Simulation summary

rev-vdW-DF2 run on bare rutile GeO2(110), ordered monolayer of the sulfonic acid C6H6O3S (R-SO3H → RSO3* + H*, R = phenyl, H* on a surface anion), 3.74 molecules per nm², 2 per cell (remark: this kind of calculation missed its lab check; sensitive to the slab's thickness; such changes were mostly too negative) finished: change in work function on coating (the step in the vacuum level, with no band bending) = -2.44 eV
optB88-vdW on rev-vdW-DF2 geometries run on unfunctionalized AlN(10-10), ordered monolayer of the thiol C6H5F9S (R-SH → RS* + H*, R = 1H,1H,2H,2H-perfluorohexyl, H* on a surface anion), molecules packed at 2.59 per nm², 2 to a cell (remark: this kind of calculation missed its lab check; such changes were mostly too negative) finished: change in work function on coating (the step in the vacuum level, with no band bending) = 0.12 eV
r2SCAN+rVV10 on rev-vdW-DF2 geometries run on adsorbate-free anatase TiO2(101), ordered monolayer of the thiol C7H8S (R-SH → RS* + H*, R = benzyl, H* on a surface anion), molecules packed at 2.58 per nm², 1 to a cell (remark: this kind of calculation missed its lab check; such changes were mostly too negative; protons moved, so the layer isn't quite the equation's product) finished: change in work function on coating (the step in the vacuum level, with no band bending) = -1.16 eV
rev-vdW-DF2 run on clean (001) surface of monoclinic HfO2, ordered monolayer of the carboxylic acid C12H22O2 (R-COOH → RCOO* + H*, R = undec-10-enyl, H* on a surface anion), molecules packed at 3.79 per nm², 1 to a cell (remark: this kind of calculation missed its lab check; such changes were mostly too negative; the surface may rebuild to a lower form; includes a rearrangement of the surface) finished: change in work function on coating (the step in the vacuum level, with no band bending) = -1.60 eV
r2SCAN+rVV10 on rev-vdW-DF2 geometries run on bare Ag(111) surface, ordered monolayer of the carboxylic acid C7H6O2 (R-COOH → RCOO* + ½ H2, R = phenyl), molecules packed at 3.97 per nm², 2 to a cell (remark: this kind of calculation missed its lab check; such changes were mostly too negative) finished: change in work function on coating = -0.50 eV
r2SCAN+rVV10 on rev-vdW-DF2 geometries run on unfunctionalized RuAl(110), ordered monolayer of the alcohol C18H38O (R-OH → RO* + ½ H2, R = octadecyl), molecules packed at 3.99 per nm², 1 to a cell (remark: this kind of calculation missed its lab check; r2SCAN+rVV10's magnetism here may be an artefact; such changes were mostly too negative) finished: change in work function on coating = -2.00 eV